Computed values

Q: What does r2SCAN-L give for HfZr2S3Te3 (P1)?
A: The calculated electronic band gap is 0.00 eV.